First-principles data

1. B2 ScCu (Pm-3m): revPBE ΔEf -0.28 eV/atom